{"compound": "diamond cubic Si", "space_group": "Fd-3m, #227", "system": "interstitial Be atom (Be_i), charge +1, spin 1/2, about D3d symmetry, nucleus: Si with 4 Si at 2.35 to 2.36 Å, 5.24 Å from the atom with the most spin, mean of 12 alike", "method": "PBEsol on HSE06 geometries", "remark": "the isotropic part lacks core polarization", "isotropic HFCC of ²⁹Si [MHz]": -3.69, "²⁹Si anisotropic hyperfine parameter b (with A∥ = a + 2b) [MHz]": -0.55}
{"compound": "4H-SiC", "system": "S substitutional on C paired with a B substitutional on Si (SC–BSi), 4H polytype, charge 0, spin 1/2, on the hexagonal site of C and the hexagonal site of Si, about Cs symmetry, nucleus: Si with 4 C at 1.88 to 1.90 Å, 2.83 Å from the atom with the most spin", "method": "r2SCAN on HSE06 geometries", "remark": "the cell is far too small for this state; sensitive to the k-mesh; the isotropic part lacks core polarization", "isotropic HFCC of ²⁹Si [MHz]": 4.63, "²⁹Si anisotropic hyperfine parameter b (with A∥ = a + 2b) [MHz]": -2.16}